Computed values

Within DD-PBE0 on HSE06 geometries, F on N's site next to a vacancy of Ga in wurtzite GaN (space group P63mc) (charge 0, spin 1/2, about C1 symmetry, nucleus: Ga with 4 N at 1.92 to 1.96 Å, 1.92 Å from the atom with the most spin) is found to have a ⁶⁹Ga nuclear quadrupole coupling eQV_zz/h of 14.0 MHz and an atomic spin population (Voronoi partitioning) of -0.005 electrons.

Oxygen-site nitrogen in IGZO (InGaZnO4) (space group P2/m, no. 10) (Ga and Zn ordered in rows, charge 0, spin 1/2, on the O site with 2 Ga and 2 Zn at a mean 2.03 Å, about Cs symmetry, nucleus: Ga with 4 O at 1.87 to 2.20 Å and 1 N at 1.92 Å, 1.92 Å from the atom with the most spin, mean of 2 alike) was studied in PBEsol on HSE06 geometries (remark: the sign means little, as η is near 1), where its ⁶⁹Ga nuclear quadrupole coupling eQV_zz/h equals 18.1 MHz.

Interstitial gallium in beta-gallium(III) oxide (charge +2, spin 1/2, about Cs symmetry, nucleus: Ga with 4 O at 1.82 to 2.13 Å and 1 Ga at 2.49 Å, part of the defect and with the most spin) was studied in r2SCAN on HSE06 geometries (remark: this charge is never the stable one), where its ⁶⁹Ga nuclear quadrupole coupling eQV_zz/h equals -18.2 MHz and its atomic spin population (Voronoi partitioning) equals 0.269 electrons.

Tin-site gallium in rutile stannic oxide (charge +1, spin 1, about C2v symmetry, nucleus: Ga with 6 O at 1.90 to 2.21 Å, part of the defect, 2.21 Å from the atom with the most spin) was studied in HSE06 hybrid DFT, where its ⁶⁹Ga nuclear quadrupole coupling eQV_zz/h equals 26.4 MHz, its η_Q equals 0.20, its atomic spin population (Voronoi partitioning) equals -0.013 electrons, its net s-electron spin within the atom's projector augmented-wave sphere equals -0.003 electrons, its atomic p spin population ρ_p (PAW sphere) equals -0.008 electrons and its N_d↑ − N_d↓ in the atom's PAW sphere equals -0.003 electrons.